With MS-B86bl, we obtain for the (10-10) facet of SrAu2AgZn2 [No. 164] (slab thickness = 15.4 Å) (remark: doubtful: it includes the strain energy of another functional's geometry) a surface formation energy of 0.96 J/m2. Calculations on the (101) surface of Nb4GaGe [P4/mcc] (4.0 Å film) with r2SCAN yield a surface formation energy of 2.04 J/m2. With SOGGA, we obtain for the (010) facet of Ga4AlP4Sb [No. 8] (slab thickness = 7.9 Å) (remark: doubtful: it includes the strain energy of another functional's geometry) a surface formation energy of 0.78 J/m2. Calculations on the (11-20) facet of BaRh2Zn [No. 160] (slab thickness = 6.6 Å) with r2SCAN yield a surface formation energy of 1.19 J/m2.